K6FeSb5S12 (C2) by r2SCAN+rVV10 -> volume 28.6 Å³/atom
BeAl2Si34C36 (Cm) by r2SCAN -> volume 10.3 Å³/atom